Simulation summary

According to DFT-PBEsol, MgW (Cmmm, no. 65) (+1.5% isotropic strain within the (001) plane) has a distance from magnesium to the furthest atom in its first coordination sphere of 3.394 Å and an out-of-plane strain ε_⊥ for the (001) orientation of -0.688 %.
At the DFT-PBEsol level, SrMgHfZrO₆ (Pmm2, no. 25) (under an applied pressure of 4 GPa) shows a distance from magnesium to the furthest atom in its first coordination sphere of 2.076 Å and a volumetric strain of -2.754 %.
According to DFT-PBEsol, Mg₂CdZnO₄ (Pm, no. 6) (+1% isotropic strain within the (001) plane) has a distance from magnesium to the furthest atom in its first coordination sphere of 2.018 Å and an out-of-plane strain ε_⊥ for the (001) orientation of -1.097 %.
At the DFT-r2SCAN level, Mg₂Zn₃O₅ (Imm2, no. 44) (-3% isotropic strain within the (010) plane) shows a distance from magnesium to the furthest atom in its first coordination sphere of 1.957 Å and an out-of-plane strain ε_⊥ for the (010) orientation of 2.954 %.
At the DFT-PBEsol level, MgPb₂S₂Se (Imm2, no. 44) (-1.5% isotropic strain within the (001) plane) shows a distance from magnesium to the furthest atom in its first coordination sphere of 2.895 Å and an out-of-plane strain ε_⊥ for the (001) orientation of 1.097 %.
At the DFT-PBEsol level, orthorhombic MgSiN2 (Pna21) (+1% biaxial strain in the (010) plane) shows a distance from magnesium to the furthest atom in its first coordination sphere of 2.135 Å and an out-of-plane strain ε_⊥ for the (010) orientation of -0.837 %.
At the DFT-r2SCAN level, MgSO₄ (magnesium sulfate) (Cmcm, no. 63) (-1% isotropic strain within the (001) plane) shows a distance from magnesium to the furthest atom in its first coordination sphere of 2.125 Å and an out-of-plane strain ε_⊥ for the (001) orientation of 0.766 %.
According to DFT-r2SCAN, Mg₃Al₂N₄ (C2/c, no. 15) (-1.2% axial strain in the [100] direction) has a distance from magnesium to the furthest atom in its first coordination sphere of 2.689 Å.
At the DFT-PBE level, MgZn₂O₃ (Cm, no. 8) (-1% isotropic strain within the (001) plane) shows a distance from magnesium to the furthest atom in its first coordination sphere of 1.996 Å and an out-of-plane strain ε_⊥ for the (001) orientation of 0.965 %.
According to DFT-PBEsol, MgCuZn (Imma, no. 74) (+0.8% isotropic strain within the (001) plane) has a distance from magnesium to the furthest atom in its first coordination sphere of 3.110 Å and an out-of-plane strain ε_⊥ for the (001) orientation of -0.599 %.
At the DFT-PBE level, MgNiO₂ (C2/m, no. 12) (+1.5% isotropic strain within the (001) plane) (remark: doubtful) shows a distance from magnesium to the furthest atom in its first coordination sphere of 2.146 Å and an out-of-plane strain ε_⊥ for the (001) orientation of -0.966 %.
At the DFT-PBEsol level, Mg₃CdF₈ (Cmmm, no. 65) (+4.5% axial strain in the [100] direction) shows a distance from magnesium to the furthest atom in its first coordination sphere of 2.061 Å and an average transverse strain of -0.810 %.
According to DFT-PBEsol, Mg₆O₅S (P2/m, no. 10) (-1.5% axial strain in the [010] direction) has a distance from magnesium to the furthest atom in its first coordination sphere of 2.354 Å and an average transverse strain of 0.352 %.
At the DFT-PBEsol level, MgCdZn₂O₄ (Amm2, no. 38) shows a distance from magnesium to the furthest atom in its first coordination sphere of 2.020 Å.
At the DFT-PBEsol level, inverse spinel magnesium gallate (Imma, no. 74) (+1.5% axial strain in the [001] direction) shows a distance from magnesium to the furthest atom in its first coordination sphere of 2.082 Å and an average transverse strain of -0.506 %.
At the rev-vdW-DF2 level, MgGeO₂ (C2/m, no. 12) (under an applied pressure of 20 GPa) shows a distance from magnesium to the furthest atom in its first coordination sphere of 2.091 Å and a volumetric strain of -16.48 %.
According to DFT-r2SCAN, neighborite (sodium magnesium fluoride) (+2.25% isotropic strain within the (001) plane) has a distance from magnesium to the furthest atom in its first coordination sphere of 2.014 Å.
According to DFT-PBE, MgH₂MoO₅ (P1̄, no. 2) (+1% axial strain in the [001] direction) has a distance from magnesium to the furthest atom in its first coordination sphere of 2.207 Å and an average transverse strain of -0.184 %.
According to DFT-PBE, MgTiO3 (C2/m) (+1% biaxial strain in the (001) plane) has a distance from magnesium to the furthest atom in its first coordination sphere of 1.995 Å and an out-of-plane strain ε_⊥ for the (001) orientation of -0.990 %.
At the DFT-PBE level, MgZn₇O₈ (Pm, no. 6) (-0.8% axial strain in the [010] direction) shows a distance from magnesium to the furthest atom in its first coordination sphere of 1.995 Å and an average transverse strain of 0.277 %.
At the DFT-PBEsol level, Mg₃CdZn₄O₈ (Pm, no. 6) (-1% axial strain in the [001] direction) shows a distance from magnesium to the furthest atom in its first coordination sphere of 1.999 Å and an average transverse strain of 0.324 %.
At the DFT-PBEsol level, MgAg₂ (Cmcm, no. 63) (under an applied pressure of 4 GPa) shows a distance from magnesium to the furthest atom in its first coordination sphere of 3.031 Å and a volumetric strain of -4.056 %.
At the DFT-r2SCAN level, MgCd₃ZnTe₅ (Cm, no. 8) (+1% isotropic strain within the (001) plane) shows a distance from magnesium to the furthest atom in its first coordination sphere of 2.808 Å and an out-of-plane strain ε_⊥ for the (001) orientation of -1.100 %.
At the DFT-PBEsol level, modified spinel magnesium orthosilicate (+1% axial strain in the [001] direction) shows a distance from magnesium to the furthest atom in its first coordination sphere of 2.145 Å and an average transverse strain of -0.229 %.